a mean-field microkinetic model on optB88-vdW//rev-vdW-DF2 (worse than guessing on published processes) run on thermal ALD of Ru on Ru(0001) from Ru(cymene)(chd), then chd, doses: 10 Pa for 2 s then 100 Pa for 10 s, with 5 s purges, chd: 1,3-cyclohexadiene, cymene: p-cymene (remark: this model missed its lab check; the model has no sink for the precursor's carbon, so any that stays limits growth; no growth of Ru, with solid C favoured; that may be false, as this functional puts deposition too far uphill; not yet steady) finished: net Ru loading per cycle at T = 100 °C = 0.13 atoms/nm²